1. α-cristobalite SiO2(101) with 4.9 single silanols per nm², band of the O-H stretch of weakly hydrogen-bonded OH bonded to Si (one mode per cell) at the reacting site before the step O-H* + InMe3 → O-InMe2* + CH4, 1.6 nm² cell: DFT-PBEsol (remark: not checked against measurements) surface-normal component of the infrared intensity per cell 15 km/mol